Simulation summary

When N* on EtCp-precovered Mo(110) (2.3 EtCp/nm²) (in-plane cell area 1.75 nm²) is calculated with RPBE//rev-vdW-DF2 (remark: the same calculation in rev-vdW-DF2 missed its lab check on clean surfaces; the clean surface's cell may differ in width), the ΔE_ads relative to the clean surface (positive = weaker adsorption) is 0.13 eV.
We ran r2SCAN+rVV10//rev-vdW-DF2 on (CH3)2NNH2 adsorbed on Ru(0001) precovered with 2.5 acac per nm² (1.59 nm² cell, acac: acetylacetonate) (remark: the same calculation in rev-vdW-DF2 missed its lab check on clean surfaces; the clean surface's cell may differ in width) and found that its ΔE_ads relative to the clean surface (positive = weaker adsorption) is 0.86 eV.
When HCO_ad on the rhodium (211) facet already bearing Cp ligands at a surface density of 1.7 nm⁻² (in-plane cell area 1.78 nm²) is calculated with optB88-vdW//rev-vdW-DF2 (remark: the same calculation in rev-vdW-DF2 missed its lab check on clean surfaces; the search may have missed a lower arrangement of the layer; the clean surface's cell may differ in width), the ΔE_ads relative to the clean surface (positive = weaker adsorption) is -0.13 eV.
When H2 adsorbed on Ir(211) precovered with 9.1 H per nm² (1.09 nm² cell) is calculated with optB88-vdW//rev-vdW-DF2 (remark: the same calculation in rev-vdW-DF2 missed its lab check on clean surfaces; an adsorbed state may be short-lived; it may split as it lands), the ΔE_ads relative to the clean surface (positive = weaker adsorption) is -0.01 eV.